Calculated properties

M-phase (P21/c) ZrO2 (011) film with 8 layers of metal ions and vacuum on both sides, 1 O per face in a 38 Å² surface unit cell, each replaced with 2 F by one-shot HSE06 on r2SCAN+rVV10 orbitals and geometries (remark: not checked against measurements; the k-mesh can miss a band edge) => electron affinity from the bulk CBM, averaged over both surfaces 3.63 eV
a free-standing (011) film of 12 cation layers cut from antipolar orthorhombic (Pbca) HfO2, indexed on a 10.0 × 5.2 × 5.0 Å cell, bare by one-shot HSE06 on r2SCAN+rVV10 orbitals and geometries (remark: not checked against measurements; the k-mesh can miss a band edge) => electron affinity from the bulk CBM, averaged over both surfaces 1.65 eV
Pca2_1 Hf0.5Zr0.5O2 (011) slab in vacuum (8 cation layers), polar axis c, Hf and Zr in alternate planes, with 1 × (O replaced by N on the positive face and H⁺ added on the negative face) per 37 Å² cell by one-shot HSE06 on r2SCAN+rVV10 orbitals and geometries (remark: not checked against measurements; sensitive to the arrangement of H; the k-mesh can miss a band edge) => E_ea relative to the bulk conduction-band edge (positively polarised face) 1.34 eV, electron affinity (EA) based on the bulk conduction band edge, on the face with negative polarisation charge 1.08 eV
freestanding (110)-oriented rutile TiO2 (P42/mnm) film 4 cation layers thick, peroxo groups on both faces, from 2 extra O on each per 38 Å², 2×1 cell by one-shot HSE06 on r2SCAN+rVV10 orbitals and geometries (remark: not checked against measurements; one-shot gaps come out too wide in this compound; the k-mesh can miss a band edge) => electron affinity from the bulk CBM, averaged over both surfaces 4.61 eV